Computed values

## ordered Hf0.5Ti0.5Se2 (space group No. 10)
r2SCAN+rVV10 results
net spin moment: 0.00 μ_B/atom

## NaCl-type yttrium monosulfide
r2SCAN meta-GGA results
net spin moment: 0.00 μ_B/atom

## Cu3Ga3SiSe8 (space group No. 81)
HSE06 hybrid DFT results
net spin moment: 0.00 μ_B/atom

## TiGaSi (space group Cmcm)
r2SCAN meta-GGA results
net spin moment: 0.00 μ_B/atom